Simulation summary

At the RPBE//rev-vdW-DF2 level, the reaction CH3CH* → CH2CH* + H* on N-terminated ε-TaN(10-11) (remark: the barrier may be too low, as DFT didn't follow the whole path) shows an activation energy from the adsorbed reactant of 0.73 eV.
According to rev-vdW-DF2, the elementary step cyclo[CH(SiCl3)CHCHCHCH]_ads → cyclo[CH(SiCl2)CHCHCHCH]_ads + Cl_ads at the Si-terminated TaSi2(10-12) surface (remark: this method missed its lab check) has an activation energy from the adsorbed reactant of 1.39 eV and a transition-state energy relative to the gas-phase reactant of 0.09 eV.
According to r2SCAN+rVV10//rev-vdW-DF2, breakdown of Si(CH3)(CHCH2) already adsorbed on Al-terminated θ-CuAl2(001) into co-products SiCH3* and CH2CH* (remark: the same calculation in rev-vdW-DF2 missed its lab check) has an activation energy from the adsorbed reactant of 0.72 eV.
At the RPBE//rev-vdW-DF2 level, the reaction CCN* → C2* + N* on Al/Ni-terminated NiAl(110) shows an activation energy from the adsorbed reactant of 2.34 eV.
At the r2SCAN+rVV10//rev-vdW-DF2 level, SiCl3I* dissociation to SiCl3* + I* on Si-terminated RhSi(011), a MnP-type structure indexed with b < a < c (remark: the same calculation in rev-vdW-DF2 missed its lab check; only an estimate, as no saddle converged) shows an activation energy from the adsorbed reactant of 0.38 eV and a transition-state energy relative to the gas-phase reactant of -0.33 eV.
According to r2SCAN+rVV10//rev-vdW-DF2, the surface reaction Al(CH3)3F_ads → Al(CH3)3_ads + F_ads on IrAl(110), Al/Ir termination (remark: the same calculation in rev-vdW-DF2 missed its lab check) has an activation energy from the adsorbed reactant of 1.79 eV.
According to RPBE//rev-vdW-DF2, the dissociation of adsorbed CHNH into adsorbed CNH and adsorbed H on the Si-terminated (021) surface of C49-TiSi2 (indexed with a < c < b) has an activation energy from the adsorbed reactant of 0.88 eV.
According to rev-vdW-DF2, the elementary step PFO* + * → PO* + F* on Ir(111) (remark: this method missed its lab check) has an activation energy from the adsorbed reactant of 0.99 eV.
At the optB88-vdW//rev-vdW-DF2 level, CH2CH(ads) → C2H2(ads) + H(ads) on tetragonal MoSi2(110) (Mo/Si termination) (remark: the same calculation in rev-vdW-DF2 missed its lab check) shows an activation energy from the adsorbed reactant of 0.37 eV.
At the optB88-vdW//rev-vdW-DF2 level, *SiHBr → *SiBr + *H on Mo3Si(110) (Si-terminated) (remark: the same calculation in rev-vdW-DF2 missed its lab check; the top lies below the separated reactants or products) shows an activation energy from the adsorbed reactant of 0.19 eV.
According to optB88-vdW//rev-vdW-DF2, the decomposition of surface-bound Si2H6 to surface-bound SiH3SiH2 and H on Ru(0001) with 5.9 coadsorbed O atoms per nm² (slab area 1.02 × 10⁻¹⁴ cm² per cell) (remark: the same calculation in rev-vdW-DF2 missed its lab check on clean surfaces' barriers; an adsorbate has partly split; it may split as it lands) has an activation energy from the adsorbed reactant of 0.05 eV.
According to optB88-vdW//rev-vdW-DF2, Rh(CH2CHCH2)(CO)2* → Rh(CO)2* + CH2CHCH2* on Rh(111) (remark: the same calculation in rev-vdW-DF2 missed its lab check; DFT didn't follow the whole path) has an activation energy from the adsorbed reactant of 0.61 eV and a transition-state energy relative to the gas-phase reactant of -2.64 eV.
At the r2SCAN+rVV10//rev-vdW-DF2 level, the decomposition of surface-bound H2O2 to 2 surface-bound OH fragments on the Cu(111) facet (remark: the same calculation in rev-vdW-DF2 missed its lab check) shows an activation energy from the adsorbed reactant of 0.05 eV and a transition-state energy relative to the gas-phase reactant of -0.49 eV.
At the optB88-vdW//rev-vdW-DF2 level, breakdown of CCN already adsorbed on Al-terminated Al3Ti(110) into CN* and adsorbed C (remark: the same calculation in rev-vdW-DF2 missed its lab check; a much lower path may exist) shows an activation energy from the adsorbed reactant of 1.93 eV.
At the rev-vdW-DF2 level, the reaction MoO(NH)Cl2* → MoO(HCl)NCl* on Mo/N-terminated β-Mo2N(001) (remark: this method missed its lab check) shows an activation energy from the adsorbed reactant of 2.33 eV.
According to optB88-vdW//rev-vdW-DF2, the surface reaction MoI(ads) → Mo(ads) + I(ads) on Mo(321) (remark: the same calculation in rev-vdW-DF2 missed its lab check) has an activation energy from the adsorbed reactant of 0.18 eV.
According to optB88-vdW//rev-vdW-DF2, CH3CHCH* ⟶ CH2CHCH* + H* at the Ni-terminated (100) facet of δ-phase Ni2Si (lattice constants b < a < c) (remark: the same calculation in rev-vdW-DF2 missed its lab check) has an activation energy from the adsorbed reactant of 0.94 eV.
According to RPBE//rev-vdW-DF2, the reaction TiCpN* → TiN* + (Cp)* on N/Ti-terminated TiN(100) has an activation energy from the adsorbed reactant of 2.00 eV.
According to rev-vdW-DF2, *MoOCl4 → *MoCl4 + *O on Mo5Si3(110) (Si-terminated) (remark: this method missed its lab check; it probably has a faster way to split; further bonds break past the saddle) has an activation energy from the adsorbed reactant of 0.32 eV and a transition-state energy relative to the gas-phase reactant of -3.16 eV.
At the optB88-vdW//rev-vdW-DF2 level, the reaction Co(cyclo[CCHCHCHCH])(CO)2* → Co(CO)2* + cyclo[CCHCHCHCH]* on Co/Si-terminated CoSi(100) (remark: the same calculation in rev-vdW-DF2 missed its lab check; the barrier may be far too high, as the path may not begin at the reactant's lowest pose; only an estimate, as no saddle converged) shows an activation energy from the adsorbed reactant of 0.83 eV.
At the RPBE//rev-vdW-DF2 level, the reaction Si2* → 2 Si* on Si-terminated PtSi(011) (axes b < a < c) shows an activation energy from the adsorbed reactant of 0.52 eV.
According to optB88-vdW//rev-vdW-DF2, the SiCl2SiCl3* fragmentation step giving SiCl3* + SiCl2* on a NiSi(111) slab with an Ni/Si mixed termination (remark: the same calculation in rev-vdW-DF2 missed its lab check; an earlier saddle may be higher) has an activation energy from the adsorbed reactant of 0.58 eV.
According to r2SCAN+rVV10//rev-vdW-DF2, the reaction I2* → 2 I* on Si-terminated CoSi2(111) (remark: the same calculation in rev-vdW-DF2 missed its lab check; the path may rise further; only an estimate, as no saddle converged) has an activation energy from the adsorbed reactant of 0.01 eV and a transition-state energy relative to the gas-phase reactant of -1.19 eV.
At the RPBE//rev-vdW-DF2 level, SiH2OC(CH3)(CHC(CH3)(O))(ads) → SiHOC(CH3)(CHC(CH3)(O))(ads) + H(ads) on Ni(111) shows an activation energy from the adsorbed reactant of 0.02 eV.